DFT results

Calculations on monoclinic (P21/c) Hf0.5Zr0.5O2 with La on 6.25% of the cation sites, compensating vacancies on 1.56% of the O sites and uncompensated vacancies on 1.56% of the O sites (stress-free, one quasi-random Hf15Zr15La2O62 cell) with DFT-r2SCAN (remark: not checked against measurements) yield a min(a_pc, b_pc, c_pc) of 5.145 Å, an intermediate pseudocubic lattice parameter of 5.237 Å and a largest pseudocubic lattice parameter of 5.323 Å.
With DFT-HSE06, we obtain for tetragonal (P42/nmc) Hf0.5Zr0.5O2 with Ce on 25% of the cation sites (stress-free, one quasi-random Hf12Zr12Ce8O64 cell) (remark: not checked against measurements; the tetragonal cell is distorted, and is tetragonal only on average) a min(a_pc, b_pc, c_pc) of 5.162 Å, an intermediate pseudocubic lattice parameter of 5.163 Å and a largest pseudocubic lattice parameter of 5.288 Å.